BiHSrZn (P3m1) by HSEsol -> theoretical E_g 1.16 eV
Mg2Pb5S5Se2 (Cm), uniaxially strained by -3% along [010] by r²SCAN -> theoretical E_g 0.63 eV
C8H14O6Se2 (P-1), on the lattice of C8H14O6S2 by r2SCAN+D3(BJ) -> theoretical E_g 4.75 eV
Ag3LaO4 (Pm-3n) by MS1 -> theoretical E_g 0.00 eV